First-principles data

Crystal & System & Theory & Remark & log10 of the uptake rate on Mo(110) over that on hydroxylated Si$_3$N$_4$ at 400 °C & log10 of the uptake rate on Mo(110) over that on hydroxylated Si$_3$N$_4$ at 550 °C \\
\hline
bare Mo(110) versus β-Si$_3$N$_4$(0001) with 6.0 OH and 6.0 NH per nm² & initial uptake of MoCl5 with no inhibitor, P$_{prec}$ = 10 Pa & transition-state theory on r2SCAN+rVV10 (no better than guessing on published processes) & this method missed its lab check on sticking probabilities; first steps on ideal surfaces, not a film's selectivity; the slab has a lower form; this approach missed its lab check on selectivity; uptake on Mo(110) may be too high; uptake on hydroxylated Si3N4 may be too high & 4.8 & 4.7 \\